formula & case & method & mean bond length ⟨r⟩ of the stretching bonds [Å] \\
\hline
otherwise H-covered Si(001)-2×1 & band of the Si-Cl stretch of Cl bonded to Si (one mode per cell) at the reacting site before the step Cl* + H* → HCl(g) (with one atom from each of two neighbouring top atoms that aren't dimerised (SiH-Cl and GeH-H); each site atom also has an outer H), 2.4 nm² cell & PBEsol & 2.079 \\